DFT results

Within r2SCAN meta-GGA, the Re(Ti) defect in rutile TiO₂ in P4₂/mnm, tetragonal (net charge +3 e) (remark: such values missed their lab check) is found to have an oxygen 1s initial-state core-level shift (CLS) in binding energy with respect to the pristine crystal, for the one atom with the lower value among 2 inequivalent types 1.9 Å from the center of the defect of 0.83 eV, a mean O 1s BE shift vs. defect-free bulk in the initial-state approximation (4 atoms 1.9 Å from the defect centre, higher-valued of 2 groups at this distance) of 0.95 eV, an O 1s binding energy shift relative to defect-free bulk in the initial-state approximation (single atom 2.0 Å from the defect centre) of 0.43 eV, an average initial-state O 1s core-level shift (CLS, binding-energy scale) from pristine bulk for 4 atoms in the shell 3.5 Å from the defect center, lower in value of the shell's 2 environments of -0.09 eV, a mean O 1s BE shift vs. defect-free bulk in the initial-state approximation (3 atoms 3.5 Å from the defect centre, higher-valued of 2 groups at this distance) of 0.01 eV and an initial-state O 1s core-level binding-energy shift relative to the perfect crystal, averaged over 2 atoms 4.6 Å from the defect center of 0.17 eV.

Within r2SCAN meta-GGA, Ag(Zn)–Liᵢ in wurtzite ZnO (net charge 0 e) (remark: such values missed their lab check) is found to have an initial-state O 1s core-level binding-energy shift relative to the perfect crystal, averaged over 2 atoms 1.8 Å from the defect center of -0.30 eV, an O 1s BE shift vs. the defect-free crystal in the initial-state approximation (single atom 2.9 Å from the defect centre, 3rd highest in value of 3 environments at this distance) of -0.41 eV, an initial-state O 1s core-level binding energy shift relative to the pristine crystal for an atom 2.9 Å from the defect center (2nd highest value among 3 inequivalent site types at that distance) of -0.30 eV, an oxygen 1s initial-state core-level shift (CLS) in binding energy with respect to the pristine crystal, for the one atom with the highest value among 3 inequivalent types 2.9 Å from the center of the defect of 0.17 eV, an O 1s binding energy shift relative to defect-free bulk in the initial-state approximation (single atom 3.0 Å from the defect centre) of 0.26 eV and an initial-state O 1s core-level binding-energy shift relative to the perfect crystal, averaged over 2 atoms 4.0 Å from the defect center of 0.09 eV.

Within r2SCAN meta-GGA, Ba(Hf)–Ti(Hf) in monoclinic HfO₂ (net charge -2 e) (remark: such values missed their lab check) is found to have an O 1s binding energy shift relative to defect-free bulk in the initial-state approximation (single atom 4.4 Å from the defect centre) of -0.82 eV and an O 1s binding energy shift relative to defect-free bulk in the initial-state approximation (single atom 5.1 Å from the defect centre) of -0.59 eV.

C(O)–Cl(O) in monoclinic ZrO₂ (q = +3, 3-fold coordinated O site, host O–Zr bond lengths 2.05–2.16 Å) was studied in r2SCAN meta-GGA (remark: such values missed their lab check), where its O 1s binding energy shift relative to defect-free bulk in the initial-state approximation (single atom 3.9 Å from the defect centre) equals 0.31 eV, its O 1s binding energy shift relative to defect-free bulk in the initial-state approximation (single atom 4.0 Å from the defect centre) equals 0.72 eV, its O 1s binding energy shift relative to defect-free bulk in the initial-state approximation (single atom 4.1 Å from the defect centre) equals 0.31 eV and its O 1s binding energy shift relative to defect-free bulk in the initial-state approximation (single atom 6.2 Å from the defect centre) equals 0.67 eV.

Within r2SCAN meta-GGA, C(O)–Hf(Al) in α-Al₂O₃ (net charge +1 e) (remark: such values missed their lab check) is found to have an O 1s binding energy shift relative to defect-free bulk in the initial-state approximation (single atom 3.1 Å from the defect centre) of 0.54 eV, an O 1s binding energy shift relative to defect-free bulk in the initial-state approximation (single atom 3.2 Å from the defect centre) of 0.19 eV, an O 1s binding energy shift relative to defect-free bulk in the initial-state approximation (single atom 3.6 Å from the defect centre) of 0.22 eV, an oxygen 1s initial-state core-level shift (CLS) in binding energy with respect to the pristine crystal, for the one atom with the lower value among 2 inequivalent types 3.7 Å from the center of the defect of 0.06 eV, an initial-state ΔEB(O 1s) w.r.t. perfect crystal (one atom at r = 3.7 Å from defect center, higher-valued of 2 site types at this r) of 0.54 eV and an O 1s binding energy shift relative to defect-free bulk in the initial-state approximation (single atom 4.3 Å from the defect centre) of 0.58 eV.

Sr(Hf)–Hᵢ in ordered Hf₀.₅Zr₀.₅O₂ in Pc, monoclinic (polar orthorhombic, layer-by-layer Hf/Zr ordering on (001), defect charge -1) was studied in r2SCAN meta-GGA (remark: such values missed their lab check), where its O 1s binding energy shift relative to defect-free bulk in the initial-state approximation (single atom 1.2 Å from the defect centre) equals 1.15 eV, its O 1s binding energy shift relative to defect-free bulk in the initial-state approximation (single atom 2.1 Å from the defect centre) equals -0.57 eV, its O 1s binding energy shift relative to defect-free bulk in the initial-state approximation (single atom 2.3 Å from the defect centre) equals -0.53 eV, its O 1s binding energy shift relative to defect-free bulk in the initial-state approximation (single atom 2.5 Å from the defect centre) equals -0.53 eV, its oxygen 1s initial-state core-level shift (CLS) in binding energy with respect to the pristine crystal, for the one atom with the lower value among 2 inequivalent types 2.9 Å from the center of the defect equals -0.69 eV and its initial-state ΔEB(O 1s) w.r.t. perfect crystal (one atom at r = 2.9 Å from defect center, higher-valued of 2 site types at this r) equals -0.08 eV.

Ga(In)–Si(In) in bixbyite In₂O₃ (q = +1, 6-fold coordinated In site, host In–O bond lengths 2.13–2.23 Å) was studied in r2SCAN meta-GGA (remark: such values missed their lab check), where its O 1s binding energy shift relative to defect-free bulk in the initial-state approximation (single atom 1.3 Å from the defect centre) equals 0.34 eV, its O 1s binding energy shift relative to defect-free bulk in the initial-state approximation (single atom 1.5 Å from the defect centre) equals -0.22 eV, its O 1s binding energy shift relative to defect-free bulk in the initial-state approximation (single atom 2.3 Å from the defect centre) equals 0.48 eV, its O 1s binding energy shift relative to defect-free bulk in the initial-state approximation (single atom 2.5 Å from the defect centre) equals 0.48 eV, its O 1s binding energy shift relative to defect-free bulk in the initial-state approximation (single atom 2.7 Å from the defect centre) equals 0.37 eV and its O 1s binding energy shift relative to defect-free bulk in the initial-state approximation (single atom 2.8 Å from the defect centre) equals 0.44 eV.